Calculations on the jump of one solute Pt atom into a neighboring Ag vacancy in Ag [Fm-3m] (2.9 Å jump with fractional vector 0, 0.5, 0.5) with DFT-PBEsol (remark: not checked against measurements) yield a forward hop barrier of 1.20 eV.
With optB88-vdW//rev-vdW-DF2, we obtain for adsorbed NHNH on Cu(111) (remark: the same calculation in rev-vdW-DF2 missed its lab check) a surface binding energy of the adsorbate, Eb (negative if bound) of -0.91 eV and an E_f (vs. NH3(g), H2(g)) of 2.27 eV.
Calculations on the etch step *NH + HCl(g) → Cl (on 1 Ga) + *NH-H (HCl splitting its H-Cl bond) on (10-10) face of GaN with one F adsorbed on each topmost Ga site and one H on each topmost N site (0.99 nm² cell) with transition-state theory on RPBE//r²SCAN+rVV10 (remark: not checked against measurements) yield a log₁₀[r(1 Torr, 25 °C)/s⁻¹] for reaction from the gas phase (r per free site) of -33.7, a log₁₀[r(1 Torr, 250 °C)/s⁻¹] for reaction from the gas phase (r per free site) of -18.2 and a log₁₀[r(1 Torr, 600 °C)/s⁻¹] for reaction from the gas phase (r per free site) of -9.9.
Calculations on gaseous MoO2Cl2⁺ (doublet, cation of: dichlorodioxomolybdenum) with ωB97X-D3(BJ) yield a ZPVE of 0.233 eV, a harmonic wavenumber of the lowest-frequency vibration of 133 1/cm and a highest harmonic vibrational frequency of 1071 1/cm.
With r²SCAN+rVV10, we obtain for wurtzite Al0.75Sc0.25N with 4.17% Mg and 4.17% Zr on the cation sublattice (stress-free, one quasi-random Al32Sc12Zr2Mg2N48 cell) (remark: this method missed its lab check) a high-frequency relative permittivity ε∞ perpendicular to c of 4.96 and a high-frequency dielectric constant parallel to the c axis of 5.20.
Calculations on Nb-doped 180° (010) domain wall (Nb on the Hf site) in the polar orthorhombic Pca2_1 phase of HfO2 (with the tetragonal pattern reversed and the polar layers in register, which is locally Pbca, charge +1, defect at (0, 0, 0) of the non-polar parent's cell, one defect per 53 Å² of wall, wall moving with oxygen crossing the cation plane) with PBEsol on r²SCAN+rVV10 geometries (remark: not checked against measurements; uncorrected for its images' field, which can attract the wall) yield an energy barrier for the domain wall to step through the defect in the easier direction of 0.817 eV, an energy barrier for the domain wall to step through the defect in the harder direction of 0.824 eV, an overall energy barrier for the domain wall to pass the defect, easier direction of 0.932 eV and an Ea for domain-wall motion past the defect (overall, hard direction) of 0.932 eV.
With DFT-HSE06, we obtain for N_{O}–N_{O} in quartz (SiO2) [P3221] (charge +1, spin 1/2, about C1 symmetry) a total spin-up minus spin-down population of the N atoms of 0.91 electrons, a total spin-up minus spin-down population of the O atoms of 0.07 electrons and a total spin-up minus spin-down population of the Si atoms of 0.02 electrons.
With DFT-HSE06, we obtain for Si DB with Si_2O backbonding near the HfO2/Si(001) interface (0.4 Å into the Si from interface 1, the upper (001) face of Si against HfO2, total charge 0, reaction: Si• + H2 → Si-H + H) (remark: one path at one site in one model; the released atom ends up bonded, not free; an end point may not be fully relaxed; more than one step, with one saddle converged; this method missed its lab check) a transition-state energy relative to the isolated neutral dangling bond and gas-phase H2 of 1.00 eV.
Calculations on the 13 O atoms (those within 4 Å of the defect) at an O vacancy holding one H (charge +1; as H on metal; the missing O was bonded to 2 Ga and 1 Zn; nearest metals Ga at 1.7 Å, Zn at 1.8 Å, Ga at 2.1 Å, Zn at 3.6 Å and In at 3.6 Å) in amorphous InGaZnO4 (cooled at 3 K/ps) with DFT-r2SCAN (remark: not checked against measurements; a learned potential made the glass; includes a lasting rearrangement of the glass; without the cell's charged background, about 0.2 eV higher per unit of positive charge) yield an average initial-state O 1s core-level binding energy shift relative to the same atoms in the defect-free structure of 0.03 eV.
With LAK on r²SCAN geometries, we obtain for an O atom (bonded to 2 In, 1 Ga and 1 Zn; to 1 In, 1 Ga and 2 Zn without the defect; 2.68 Å from the defect) at interstitial H (charge -1; as H on metal; nearest metals Ga at 1.6 Å, Zn at 2.1 Å, In at 3.1 Å, Zn at 3.2 Å and In at 3.3 Å) in amorphous mixed oxide of indium, gallium and zinc in the atomic proportions 3:1:2 (remark: such values missed their lab check; a learned potential made the glass; usually not the lowest form at this charge; includes a lasting rearrangement of the glass) a C_Q(¹⁷O) of 1.85 MHz.
With r²SCAN+rVV10//rev-vdW-DF2, we obtain for Ti(CH3)Cl3* + SiCl3* → Ti(CH3)Cl2* + SiCl4* on C54-TiSi2(111) (Si termination) (remark: this method puts whole depositions too far uphill; a pose that displaces a surface atom is lower) a reaction energy for separately adsorbed reactants and products of 0.88 eV.
Calculations on a 4-atom tantalum cluster supported on hydroxylated α-Al2O3(0001) bearing 15.3 bridging OH per square nanometre (lowest form found, unreacted with the surface) with DFT-PBEsol (remark: the same calculation in r2SCAN+rVV10 missed its lab check; rests on an intact structure that is metastable against reacting with the surface) yield an Eb = [n E_adatom/slab − E_cluster/slab − (n − 1) E_slab]/n of 3.73 eV, a binding energy of one atom to the rest of the adsorbed cluster, relative to an isolated adatom (positive if bound) of 5.86 eV, an E/atom above the bulk metal of 3.57 eV, an E_bind per atom, free-atom reference (positive = stable) of 5.36 eV and an energy to split into supported clusters of 2 and 2 atoms of 6.36 eV.
With vdW-DF2, we obtain for HBr adsorbed on bare CoSi2(111), ending in a Si-Co-Si trilayer (coverage 0.91 per nm², intact) (remark: not checked against measurements; at best metastable, as a reacted form is lower in r2SCAN+rVV10) an adsorption energy, negative when adsorption is favourable of -0.20 eV.
Calculations on one HCl molecule in amorphous SiOCN with 11% H (modelled as Si40O40N18C10H14) with r²SCAN on r²SCAN+rVV10 geometries (remark: not checked against measurements; the glass is a bond-switching model; for the intact gas, which may also react with the glass) yield an activation energy for permeation, from the gas phase to the top of the easiest path through the glass (median of 5 cells) of 1.37 eV and a diffusion energy barrier ΔE_diff (top of the easiest pathway through the glass, with the lowest-energy site as zero), median value for 5 cells of 1.67 eV.
Calculations on a C atom (bonded to H and 2 C, and to Mo of the surface; C-C 1.43 to 1.45 Å, C-surface Mo 2.53 Å) of intact adsorbed pyridine on adsorbate-free Mo (110) facet (coverage 0.89 per nm²) with r²SCAN ΔSCF on r²SCAN+rVV10 geometries (remark: its lab check passed, but had no case like this) yield a C 1s binding energy (referenced to the Fermi level, calibrated to one measured line) of 284.55 eV.
Calculations on the BH⁻ + AsH3⁺ ion-pair channel of gas-phase BH(AsH3) under electron impact with PBE0-D3(BJ)//ωB97X-D3(BJ) (remark: not checked against measurements; a ground state's spin is unsure; a species has a lower, rearranged form; the neutral has a lower form) yield a 0 K thermochemical threshold energy of 10.15 eV.